Relaxed structures from a DFT study of these cases:
- an O vacancy with added N near the interface of monoclinic HfO2(001) on amorphous SiO2
- an O vacancy near the interface of monoclinic HfO2(001) on amorphous SiO2

They can include metastable forms and reference structures, such as a clean host or a free molecule. Learned potentials proposed many of the starting structures, and made any amorphous part.

A periodic cell (Hf50NO177Si39, charge +3, net moment 2 μB), relaxed in r2SCAN:
267
Lattice="11.4649 0 0 0.1224 11.5557 0 0 0 26.6217" pbc="T T T"
O 10.433 1.848 0.02
O 2.854 8.618 0.031
O 3.382 11.282 0.03
O 7.903 8.891 0.09
O 6.01 4.133 0.204
O 1.166 6.694 0.182
O 2.706 2.257 0.428
O 0.551 9.281 0.442
O 7.402 0.271 0.559
O 9.649 5.243 0.573
Hf 5.63 11.412 0.594
O 5.46 6.978 0.683
Hf 3.544 6.762 0.837
Hf 9.953 9.024 0.91
Hf 0.719 2.233 1.136
Hf 7.637 4.53 1.106
Hf 9.068 0.818 1.318
Hf 4.622 3.175 1.294
Hf 0.099 5.568 1.532
Hf 2.354 10.086 1.476
Hf 6.785 8.007 1.614
O 1.122 0.303 1.705
O 8.223 2.728 1.715
O 3.522 4.9 1.683
O 5.775 9.727 1.81
O 10.596 7.361 1.944
O 5.414 1.46 2.303
O 10.069 10.711 2.335
O 7.703 6.173 2.389
O 0.861 3.763 2.479
O 3.236 8.349 2.509
O 10.75 1.76 2.669
O 6.221 4.059 2.727
O 8.568 8.688 2.656
O 3.787 10.972 2.722
O 1.602 6.274 2.81
O 8.089 0.592 3.218
O 3.475 2.854 3.162
O 10.313 5.142 3.228
O 1.188 9.741 3.214
O 5.848 7.601 3.439
Hf 0.155 0.004 3.56
Hf 7.08 2.325 3.571
Hf 2.572 4.629 3.618
Hf 9.45 6.982 3.622
Hf 4.776 9.358 3.665
Hf 3.922 1.06 3.94
Hf 8.608 10.326 4.004
Hf 10.805 3.361 4.07
Hf 6.268 5.702 4.075
Hf 1.718 7.941 4.053
O 1.876 0.804 4.337
O 8.796 3.055 4.436
O 4.266 5.421 4.405
O 6.594 10.072 4.383
O 11.168 7.601 4.502
O 5.811 1.333 4.973
O 1.254 3.649 5.042
O 8.163 5.946 5.043
O 10.484 10.561 4.984
O 3.592 8.261 5.103
O 11.088 1.481 5.278
O 6.532 3.801 5.299
O 8.873 8.414 5.28
O 4.308 10.739 5.289
O 2.008 6.089 5.37
O 3.539 2.06 5.834
O 10.448 4.38 5.92
O 1.312 8.99 5.884
O 8.224 11.325 5.877
O 5.903 6.605 5.992
Hf 1.545 1.752 6.177
Hf 8.424 4.087 6.235
Hf 10.781 8.678 6.227
Hf 6.22 11.001 6.205
Hf 3.881 6.388 6.282
Hf 9.834 0.465 6.618
Hf 5.265 2.761 6.611
Hf 0.731 5.069 6.681
Hf 7.642 7.388 6.673
Hf 3.053 9.68 6.658
O 6.641 9.158 7.029
O 2.062 11.467 6.979
O 8.921 2.288 7.101
O 4.291 4.544 7.059
O 11.257 6.866 7.126
O 6.169 1.089 7.614
O 10.818 10.34 7.582
O 1.593 3.366 7.652
O 8.512 5.687 7.68
O 3.945 7.987 7.707
O 0.033 1.342 7.9
O 6.934 3.655 7.906
O 9.302 8.257 7.899
O 4.718 10.568 7.878
O 2.386 5.944 7.985
O 8.79 0.172 8.497
O 4.203 2.447 8.468
O 1.977 9.35 8.493
O 11.11 4.724 8.609
O 6.617 7.08 8.619
Hf 7.834 1.929 8.832
Hf 3.25 4.215 8.845
Hf 5.604 8.85 8.85
Hf 1.038 11.147 8.793
Hf 10.203 6.546 8.872
Hf 4.638 0.629 9.216
Hf 9.34 9.899 9.231
Hf 0.081 2.876 9.255
Hf 6.992 5.224 9.28
Hf 2.441 7.579 9.345
O 2.628 0.327 9.609
O 7.348 9.565 9.662
O 4.985 4.92 9.765
O 0.462 7.151 9.826
O 9.579 2.592 9.879
O 11.222 10.153 10.138
O 6.519 0.878 10.217
O 1.869 3.264 10.274
O 8.863 5.492 10.305
O 4.359 7.76 10.337
O 0.383 1.064 10.517
O 7.243 3.362 10.478
O 9.632 8.023 10.484
O 5.074 10.244 10.46
O 2.737 5.634 10.591
O 4.233 1.668 11.025
O 2.055 8.735 11.13
O 8.923 10.946 11.102
O 6.581 6.174 11.327
Hf 2.256 1.194 11.497
Hf 4.617 5.932 11.535
Hf 6.996 10.5 11.521
Hf 9.103 3.717 11.561
O 11.121 4.087 11.603
Hf 0.091 8.331 11.579
Hf 6.043 2.243 11.74
Hf 8.329 7.14 11.741
Hf 10.578 0.026 11.782
Hf 1.548 4.594 11.874
Hf 3.83 9.427 11.865
O 2.919 11.078 12.233
O 7.386 8.727 12.302
O 4.915 3.922 12.464
O 11.037 9.884 12.63
O 9.591 1.7 12.738
O 1.155 6.704 12.665
O 7.139 0.711 12.807
O 2.445 2.895 12.818
O 3.825 7.597 12.926
O 7.588 3.12 12.991
O 8.883 5.318 12.966
O 10.143 7.399 13.003
O 5.384 10.528 13.03
O 0.646 0.626 13.152
O 3.04 5.289 13.277
O 4.745 1.653 13.545
Si 3.909 3.149 13.532
Si 8.197 1.723 13.58
Si 2.534 6.808 13.569
Si 9.701 6.228 13.989
Si 4.996 0.095 14.182
O 1.557 9.714 14.251
Si 0.775 11.186 14.426
N 10.921 5.311 15.027
O 10.73 10.88 15.014
O 3.836 11.19 14.992
O 3.818 3.502 15.069
O 8.718 6.724 15.12
O 2.216 7.309 15.072
O 8.165 1.693 15.197
O 6.124 0.217 15.319
Si 1.661 8.754 15.573
O 1.407 0.279 15.735
O 10.683 4.784 16.13
Si 6.875 1.351 16.184
O 0.158 8.643 16.174
O 9.095 9.107 16.244
Si 10.525 9.869 16.263
Si 2.887 11.124 16.286
O 5.955 2.681 16.39
Si 4.565 3.528 16.503
Si 8.637 7.588 16.484
O 2.619 9.54 16.614
O 4.766 5.099 16.815
O 7.132 7.481 16.942
O 9.607 6.794 17.525
O 3.38 0.297 17.567
O 7.277 0.743 17.619
O 3.525 2.916 17.563
O 10.681 10.721 17.603
Si 10.682 5.658 17.754
O 0.722 6.147 17.806
O 4.78 7.622 17.842
O 6.522 9.833 17.826
Si 4.553 6.025 18.125
Si 6.259 8.271 18.061
Si 3.143 1.632 18.464
Si 7.206 11.053 18.669
O 3.101 5.796 18.775
O 1.6 1.696 18.926
O 10.331 4.581 18.866
O 5.682 5.536 19.165
Si 1.633 6.256 19.182
Si 10.3 10.731 19.176
O 8.677 10.715 19.28
O 6.808 7.873 19.535
O 4.149 1.609 19.706
O 1.576 7.773 19.651
O 10.861 0.472 19.842
O 10.972 9.416 19.846
O 6.138 11.3 19.844
Si 0.625 1.457 20.207
Si 6.494 6.442 20.23
O 0.945 5.282 20.272
Si 11.066 4.381 20.361
Si 0.922 8.966 20.507
O 2.03 10.154 20.519
O 11.41 2.855 20.598
O 7.832 5.635 20.581
Si 5.043 0.704 20.702
O 1.508 0.954 21.47
O 6.092 1.662 21.462
O 10.087 4.86 21.535
O 5.554 6.702 21.523
O 4.092 11.448 21.64
Si 2.489 11.151 21.736
O 5.303 4.101 21.922
Si 8.53 5.033 21.912
O 0.636 8.489 22.023
O 7.838 3.603 22.31
Si 6.345 2.947 22.387
Si 5.054 5.569 22.56
O 3.53 5.723 22.994
O 8.349 6.159 23.066
O 1.971 10.453 23.123
Si 0.844 9.285 23.414
O 6.005 2.416 23.884
O 5.942 5.667 23.917
O 10.899 9.866 23.923
Si 7.26 6.512 24.222
O 10.031 0.696 24.259
O 11.236 2.953 24.325
O 1.577 4.806 24.269
O 6.941 8.069 24.381
O 8.316 10.254 24.385
O 3.463 1.344 24.508
Si 3.131 5.145 24.464
O 1.302 8.252 24.56
O 10.525 5.407 24.747
Si 9.809 10.73 24.726
Si 4.713 2.376 24.826
O 3.979 3.805 24.835
Si 0.249 4.347 24.997
Si 11.03 1.589 25.119
Si 7.24 9.405 25.258
O 1.048 1.008 25.596
O 7.968 5.957 25.606
O 3.444 6.185 25.61
O 5.931 10.252 25.625
Si 9.599 6.156 25.828
Si 2.679 1.036 25.897
O 10.047 7.675 25.97
Si 1.354 8.167 26.157
O 5.12 1.794 26.308
O 9.939 10.76 26.351
O 0.507 4.065 26.599

A periodic cell (Hf50NO177Si39, charge +1), relaxed in r2SCAN:
267
Lattice="11.4649 0 0 0.1224 11.5557 0 0 0 26.6217" pbc="T T T"
O 10.453 1.817 0.044
O 0.511 4.056 0.008
O 2.856 8.62 0.037
O 7.906 8.853 0.089
O 3.406 11.285 0.054
O 6.027 4.138 0.233
O 1.179 6.69 0.204
O 2.723 2.259 0.448
O 0.556 9.27 0.464
O 7.424 0.248 0.564
O 9.642 5.244 0.567
Hf 5.651 11.396 0.59
O 5.454 6.986 0.695
Hf 3.539 6.759 0.854
Hf 9.951 9.016 0.925
Hf 7.651 4.521 1.141
Hf 0.731 2.226 1.17
Hf 4.631 3.17 1.318
Hf 9.074 0.816 1.351
Hf 2.355 10.078 1.501
Hf 0.094 5.566 1.557
Hf 6.774 8.01 1.635
O 1.131 0.302 1.73
O 8.229 2.719 1.734
O 3.526 4.9 1.704
O 5.764 9.734 1.824
O 10.588 7.354 1.959
O 5.406 1.45 2.314
O 10.065 10.707 2.346
O 7.692 6.175 2.4
O 0.854 3.759 2.508
O 3.225 8.341 2.523
O 10.752 1.754 2.696
O 8.56 8.689 2.67
O 6.221 4.048 2.754
O 1.59 6.264 2.841
O 3.767 10.963 2.765
O 8.083 0.592 3.236
O 3.469 2.854 3.18
O 10.297 5.139 3.235
O 1.18 9.739 3.231
O 5.835 7.602 3.453
Hf 0.154 0.005 3.598
Hf 7.067 2.32 3.613
Hf 9.438 6.985 3.648
Hf 2.561 4.625 3.657
Hf 4.764 9.362 3.702
Hf 3.902 1.06 3.978
Hf 8.595 10.327 4.035
Hf 10.792 3.364 4.109
Hf 6.25 5.702 4.105
Hf 1.707 7.941 4.087
O 1.859 0.812 4.372
O 4.25 5.417 4.433
O 6.578 10.078 4.4
O 8.78 3.064 4.453
O 11.153 7.605 4.52
O 5.793 1.344 4.991
O 10.473 10.573 5.002
O 1.242 3.659 5.074
O 8.145 5.956 5.052
O 3.577 8.273 5.122
O 11.075 1.494 5.313
O 6.516 3.809 5.331
O 8.86 8.422 5.293
O 4.297 10.747 5.32
O 1.996 6.1 5.409
O 3.517 2.066 5.864
O 10.428 4.391 5.936
O 1.292 8.999 5.898
O 8.21 11.326 5.894
O 5.881 6.609 6.005
Hf 1.519 1.767 6.241
Hf 6.202 11.009 6.245
Hf 8.401 4.095 6.277
Hf 3.861 6.383 6.336
Hf 10.762 8.684 6.262
Hf 9.816 0.477 6.664
Hf 5.234 2.781 6.662
Hf 0.706 5.079 6.734
Hf 7.617 7.398 6.701
Hf 3.029 9.688 6.698
O 6.612 9.165 7.043
O 2.038 11.477 7.005
O 8.881 2.29 7.104
O 4.263 4.554 7.101
O 11.238 6.883 7.149
O 6.131 1.092 7.63
O 10.799 10.344 7.605
O 1.569 3.378 7.698
O 8.484 5.702 7.685
O 3.917 7.992 7.726
O 6.913 3.667 7.943
O 9.273 8.27 7.909
O 4.692 10.571 7.908
O 11.473 1.358 7.951
O 2.362 5.943 8.042
O 8.757 0.175 8.509
O 4.182 2.464 8.504
O 1.95 9.359 8.512
O 11.076 4.746 8.61
O 6.586 7.093 8.626
Hf 1.01 11.172 8.841
Hf 7.817 1.943 8.873
Hf 3.204 4.221 8.941
Hf 10.162 6.567 8.912
Hf 5.575 8.859 8.891
Hf 4.614 0.642 9.254
Hf 6.952 5.248 9.335
Hf 9.313 9.904 9.271
Hf 0.051 2.932 9.358
Hf 2.409 7.593 9.397
O 2.603 0.35 9.627
O 7.315 9.594 9.67
O 4.946 4.941 9.797
O 9.532 2.58 9.868
O 0.43 7.158 9.852
O 6.5 0.899 10.237
O 11.195 10.174 10.166
O 1.864 3.267 10.339
O 8.833 5.516 10.298
O 4.33 7.772 10.349
O 7.221 3.382 10.517
O 9.584 8.042 10.488
O 5.053 10.255 10.492
O 0.36 1.064 10.562
O 2.688 5.615 10.692
O 4.211 1.685 11.045
O 2.039 8.767 11.139
O 8.904 10.959 11.125
O 11.108 4.009 11.431
O 6.554 6.174 11.359
Hf 2.228 1.236 11.531
Hf 9.069 3.719 11.609
Hf 4.579 5.937 11.602
Hf 11.521 8.324 11.618
Hf 6.985 10.484 11.564
Hf 10.562 0.024 11.833
Hf 6.021 2.25 11.775
Hf 8.356 7.099 11.83
Hf 3.799 9.442 11.893
Hf 1.436 4.643 12.059
O 2.901 11.107 12.234
O 7.389 8.727 12.32
O 4.9 3.942 12.487
O 1.231 6.768 12.674
O 11.006 9.879 12.669
O 7.123 0.706 12.84
O 9.559 1.714 12.752
O 2.418 2.924 12.861
O 8.931 5.281 12.899
O 10.199 7.295 12.876
O 3.841 7.608 12.94
O 7.541 3.114 13.033
O 5.366 10.55 13.056
O 0.625 0.639 13.2
O 3.081 5.309 13.361
O 4.747 1.696 13.54
Si 8.175 1.73 13.614
Si 3.881 3.195 13.562
Si 2.557 6.827 13.647
Si 9.96 6.061 13.969
Si 4.986 0.144 14.184
O 1.572 9.771 14.302
Si 0.771 11.227 14.499
N 11.344 5.341 14.601
O 8.796 6.676 14.929
O 3.786 11.295 14.952
O 3.777 3.445 15.114
O 2.34 7.406 15.127
O 10.736 10.888 15.073
O 8.146 1.69 15.227
O 6.077 0.262 15.356
Si 1.732 8.819 15.631
O 1.395 0.327 15.81
O 10.797 4.569 15.826
Si 6.85 1.394 16.21
O 9.176 8.99 16.174
O 0.268 8.719 16.289
Si 10.536 9.834 16.297
Si 2.916 11.206 16.297
O 5.951 2.74 16.415
Si 8.795 7.421 16.356
Si 4.555 3.582 16.519
O 2.714 9.625 16.642
O 4.717 5.172 16.724
O 7.303 7.39 16.928
Si 10.852 5.378 17.256
O 9.8 6.622 17.321
O 3.479 0.408 17.528
O 0.852 6.01 17.543
O 7.234 0.786 17.648
O 10.569 10.69 17.648
O 3.561 3.026 17.655
O 4.899 7.687 17.686
O 6.667 9.813 17.765
Si 4.541 6.13 18.018
Si 6.407 8.241 17.962
Si 3.17 1.694 18.471
O 10.496 4.42 18.55
O 3.119 6.038 18.738
Si 7.185 11.066 18.66
O 1.617 1.663 18.884
Si 1.557 6.3 18.966
O 5.632 5.563 19.066
Si 10.233 10.788 19.219
O 1.323 7.815 19.447
O 8.618 10.822 19.379
O 6.813 7.865 19.497
O 10.827 0.55 19.8
O 4.124 1.644 19.756
O 6.038 11.26 19.777
O 10.863 9.515 19.992
Si 11.077 4.381 20.086
O 0.929 5.328 20.098
Si 6.444 6.432 20.149
Si 0.627 1.484 20.161
O 0.031 2.909 20.549
O 7.736 5.567 20.503
Si 0.838 8.942 20.468
O 1.998 10.091 20.489
Si 5.007 0.672 20.691
O 10.045 4.843 21.251
O 1.481 0.916 21.424
O 6.085 1.589 21.474
O 5.509 6.672 21.456
O 4.055 11.403 21.616
Si 2.448 11.107 21.686
Si 8.537 4.986 21.77
O 5.304 4.054 21.902
O 0.66 8.414 21.998
O 7.852 3.559 22.236
Si 6.36 2.906 22.354
Si 5.065 5.539 22.512
O 3.556 5.689 23.005
O 8.4 6.106 22.956
O 1.941 10.421 23.088
Si 0.836 9.235 23.38
O 5.991 5.664 23.843
O 6.036 2.405 23.873
O 10.883 9.815 23.887
Si 7.33 6.485 24.123
O 10.075 0.664 24.269
O 1.627 4.743 24.308
O 7.015 8.048 24.325
O 11.237 2.94 24.362
O 8.323 10.256 24.395
O 3.491 1.349 24.53
Si 3.174 5.127 24.481
O 1.298 8.243 24.567
Si 9.83 10.697 24.721
Si 4.756 2.369 24.835
O 10.588 5.417 24.756
O 4.042 3.806 24.867
Si 0.28 4.329 25.022
Si 11.052 1.566 25.143
Si 7.26 9.367 25.247
O 8.016 5.936 25.516
O 1.076 0.999 25.612
O 3.459 6.183 25.62
O 5.948 10.21 25.628
Si 9.622 6.15 25.815
Si 2.705 1.039 25.918
O 10.067 7.669 25.98
Si 1.356 8.164 26.166
O 5.158 1.789 26.319
O 9.961 10.724 26.345

A periodic cell (Hf50NO177Si39, net moment 1 μB), relaxed in r2SCAN:
267
Lattice="11.4649 0 0 0.1224 11.5557 0 0 0 26.6217" pbc="T T T"
O 0.533 4.084 0.047
O 10.492 1.84 0.099
O 2.881 8.646 0.078
O 7.941 8.85 0.114
O 3.449 11.322 0.082
O 1.173 6.733 0.197
O 6.149 4.165 0.295
O 2.776 2.298 0.506
O 9.652 5.298 0.538
O 0.59 9.313 0.504
O 7.452 0.262 0.619
O 5.465 7.017 0.75
Hf 5.676 11.413 0.693
Hf 3.554 6.787 0.946
Hf 9.999 9.023 0.976
Hf 0.78 2.239 1.219
Hf 7.757 4.499 1.234
Hf 9.124 0.793 1.399
Hf 4.728 3.198 1.382
Hf 2.411 10.102 1.541
Hf 0.14 5.588 1.582
O 3.613 4.904 1.741
Hf 6.832 7.991 1.677
O 1.193 0.318 1.768
O 8.314 2.697 1.804
O 5.865 9.732 1.885
O 10.64 7.361 2
O 5.48 1.454 2.36
O 10.136 10.696 2.395
O 0.921 3.779 2.539
O 7.757 6.17 2.461
O 3.299 8.363 2.553
O 10.82 1.755 2.74
O 8.623 8.675 2.722
O 6.302 4.029 2.819
O 1.687 6.282 2.816
O 3.87 10.977 2.762
O 3.554 2.863 3.229
O 10.342 5.125 3.239
O 8.15 0.567 3.282
O 1.257 9.744 3.268
O 5.899 7.588 3.494
Hf 0.223 0.012 3.653
Hf 7.158 2.307 3.686
Hf 2.629 4.628 3.695
Hf 9.506 6.979 3.713
Hf 4.847 9.36 3.739
Hf 3.986 1.062 4.023
Hf 1.781 7.941 4.122
Hf 8.68 10.309 4.095
Hf 10.871 3.361 4.158
Hf 6.332 5.695 4.172
O 1.95 0.794 4.4
O 8.868 3.044 4.509
O 4.333 5.404 4.463
O 6.666 10.042 4.45
O 11.238 7.567 4.562
O 5.881 1.323 5.032
O 10.561 10.559 5.043
O 1.325 3.643 5.095
O 8.237 5.935 5.117
O 3.655 8.258 5.139
O 11.166 1.476 5.34
O 4.384 10.734 5.34
O 6.616 3.789 5.385
O 2.074 6.084 5.414
O 8.962 8.396 5.373
O 3.613 2.047 5.903
O 1.375 8.978 5.92
O 8.294 11.312 5.923
O 10.514 4.384 5.97
O 5.971 6.598 6.05
Hf 1.61 1.746 6.283
Hf 10.863 8.623 6.346
Hf 6.294 10.97 6.293
Hf 8.492 4.067 6.358
Hf 3.941 6.367 6.367
Hf 9.916 0.425 6.708
Hf 5.342 2.747 6.714
Hf 3.121 9.663 6.73
Hf 0.793 5.061 6.791
Hf 7.715 7.353 6.791
O 2.149 11.456 7.043
O 8.995 2.251 7.143
O 4.384 4.533 7.119
O 6.733 9.136 7.092
O 11.328 6.854 7.231
O 10.895 10.287 7.643
O 6.239 1.05 7.659
O 1.66 3.347 7.702
O 4.013 7.975 7.726
O 8.593 5.662 7.772
O 4.793 10.533 7.926
O 0.111 1.294 7.958
O 7.032 3.633 8
O 2.47 5.916 8.042
O 9.367 8.205 8.032
O 8.841 0.096 8.519
O 4.305 2.427 8.543
O 2.019 9.309 8.508
O 11.177 4.705 8.646
O 6.688 7.054 8.681
Hf 7.928 1.891 8.913
Hf 5.675 8.822 8.933
Hf 1.103 11.118 8.879
Hf 3.404 4.229 8.973
Hf 10.233 6.515 9.068
Hf 4.724 0.593 9.296
Hf 0.191 2.881 9.36
Hf 2.485 7.562 9.429
Hf 9.386 9.847 9.354
Hf 7.083 5.229 9.467
O 2.729 0.23 9.679
O 7.408 9.54 9.732
O 5.118 4.913 9.849
O 9.669 2.447 9.896
O 0.52 7.117 9.906
O 11.276 10.12 10.207
O 6.602 0.86 10.259
O 2.064 3.175 10.274
O 4.403 7.749 10.306
O 8.993 5.384 10.422
O 7.355 3.303 10.542
O 5.163 10.222 10.518
O 0.492 0.991 10.554
O 2.859 5.598 10.649
O 9.686 7.931 10.732
O 4.334 1.605 11.093
O 2.114 8.777 11.138
O 8.979 10.994 11.123
O 11.306 3.865 11.316
O 6.744 6.135 11.524
Hf 2.36 1.11 11.568
Hf 9.236 3.651 11.595
Hf 7.063 10.5 11.6
Hf 0.098 8.304 11.685
Hf 10.631 0.02 11.831
Hf 6.135 2.24 11.805
Hf 4.7 6.07 11.766
Hf 1.646 4.507 11.886
Hf 3.918 9.338 11.912
Hf 8.392 7.085 12.382
O 7.588 8.82 12.411
O 3.044 11.061 12.382
O 5.003 3.871 12.538
O 1.418 6.853 12.505
O 10.998 9.875 12.71
O 9.66 1.673 12.825
O 2.534 2.86 12.838
O 7.218 0.722 12.872
O 4.429 7.689 12.874
O 7.643 3.124 13.052
O 9.51 4.908 13.118
O 5.491 10.528 13.073
O 0.713 0.648 13.16
O 10.452 7.176 13.235
O 3.251 5.394 13.314
O 4.766 1.593 13.632
Si 3.985 3.093 13.56
Si 8.259 1.744 13.656
N 0.75 5.184 13.854
Si 2.064 6.32 13.906
Si 10.569 5.714 14.018
Si 5.03 0.034 14.239
O 1.568 9.781 14.279
O 8.109 6.888 14.383
Si 0.824 11.261 14.465
O 3.809 3.49 15.078
O 2.199 7.341 15.136
O 3.936 11 15.088
O 10.773 11.035 15.056
O 8.188 1.704 15.28
O 6.145 0.231 15.384
O 10.373 5.344 15.591
Si 1.569 8.783 15.562
O 8.926 9.13 15.553
O 1.522 0.376 15.718
Si 8.223 7.666 15.776
O 11.483 8.656 15.992
Si 10.313 9.8 16.011
Si 6.875 1.382 16.232
Si 2.907 11.092 16.311
O 5.96 2.725 16.418
O 6.76 7.829 16.418
Si 4.567 3.566 16.492
O 2.442 9.565 16.692
O 4.752 5.145 16.767
O 9.052 6.934 17.001
Si 10.247 5.861 17.127
O 3.505 2.961 17.537
O 10.19 10.374 17.5
O 3.414 0.302 17.576
O 0.179 6.545 17.574
O 7.19 0.786 17.703
O 4.571 7.702 17.67
Si 6.082 8.312 17.785
Si 4.215 6.136 17.936
O 6.317 9.9 17.856
O 2.637 5.971 18.151
O 9.999 4.714 18.282
Si 3.062 1.669 18.384
O 1.485 1.677 18.702
Si 7.016 11.083 18.713
Si 1.221 6.37 18.793
Si 10.043 10.597 19.079
O 5.018 5.644 19.249
O 6.665 7.702 19.187
O 8.446 10.691 19.39
O 10.717 0.381 19.487
O 1.354 7.738 19.62
O 3.957 1.724 19.711
Si 10.72 4.396 19.736
O 0.663 5.199 19.758
Si 0.377 1.467 19.871
O 10.748 9.379 19.892
O 5.924 11.375 19.865
O 11.028 2.845 20.009
Si 6.166 6.435 20.059
O 7.418 5.472 20.342
Si 0.729 8.933 20.485
O 1.81 10.152 20.454
Si 4.814 0.784 20.697
O 9.819 4.871 20.994
O 1.184 1.018 21.226
O 5.845 1.714 21.509
O 5.474 6.825 21.484
Si 8.339 5.021 21.591
Si 2.194 11.249 21.602
O 3.802 11.549 21.58
O 5.226 4.197 21.977
O 0.545 8.487 22.037
O 7.752 3.596 22.162
Si 6.249 3.002 22.374
Si 5.034 5.7 22.564
O 8.296 6.192 22.734
O 1.709 10.608 23.032
O 3.538 5.83 23.095
Si 0.739 9.328 23.406
O 6.056 2.479 23.903
O 5.99 5.822 23.865
O 10.766 9.803 23.948
Si 7.378 6.6 24.025
O 10.125 0.696 24.323
O 7.096 8.164 24.276
O 11.241 2.979 24.409
O 1.694 4.699 24.354
O 8.272 10.41 24.496
O 3.527 1.43 24.581
Si 3.21 5.182 24.555
O 1.33 8.393 24.584
O 10.686 5.49 24.755
Si 9.801 10.762 24.799
Si 4.801 2.433 24.9
O 4.125 3.89 24.926
Si 0.323 4.358 25.06
Si 11.091 1.607 25.2
Si 7.265 9.419 25.304
O 8.124 6.022 25.351
O 1.124 1.058 25.661
O 3.453 6.231 25.701
O 5.934 10.207 25.723
Si 9.679 6.212 25.788
Si 2.756 1.091 25.971
O 10.134 7.723 26.003
Si 1.381 8.216 26.186
O 5.212 1.833 26.369
O 9.973 10.767 26.417
